Calculated properties

## lithium niobium oxide (LiNbO<sub>3</sub>) (No. 12)
HSE06 results
theoretical E<sub>g</sub>: 5.1 eV
experiment: LiNbO3 (trigonal, R3c): band gap = 4.0 eV

## Tl<sub>4</sub>H<sub>3</sub>F, two-dimensional crystal
MS2 results
theoretical E<sub>g</sub>: 1.1 eV

## FeCoAs2 (Pmn21)
PW91 results
theoretical E<sub>g</sub>: 0.0 eV

## hafnium oxide (HfO<sub>2</sub>) (No. 61), (001) slab, 5.0 Å thick
MS2 results
theoretical E<sub>g</sub>: 3.5 eV
experiment: HfO2 (phase not stated): band gap = 5.6 eV (approximate, gate dielectric)

## indium aluminum oxide (InAlO<sub>3</sub>) (No. 155)
HSE06 results
theoretical E<sub>g</sub>: 4.0 eV

## gallium phosphide (GaP), film with its surfaces parallel to the (11-20) planes, thickness ≈ 8 Å, N substituted for the outermost P
HSE06@PBE results
theoretical E<sub>g</sub>: 1.8 eV

## CsCl-type YRh, (110) slab, 14.4 Å thick
PBEsol results
theoretical E<sub>g</sub>: 0.0 eV

## InGaSSe (R3m), sheet, 4 layers
PBE0@PBE results
theoretical E<sub>g</sub>: 2.1 eV

## zinc sulfide (ZnS), film with its surfaces parallel to the (10-10) planes, thickness ≈ 10 Å, O substituted for the outermost S
PBE results
theoretical E<sub>g</sub>: 1.6 eV

## zirconium tungsten telluride (ZrWTe<sub>8</sub>) (No. 89), (100) slab, 6.5 Å thick
PBEsol results
theoretical E<sub>g</sub>: 0.0 eV

## SnSiO4 (Pc), (010) surface, 5.3 Å film
HSE06@PBE results
theoretical E<sub>g</sub>: 4.5 eV

## scandium indium nitride (ScInN<sub>2</sub>) (No. 59)
HSE06 results
theoretical E<sub>g</sub>: 3.0 eV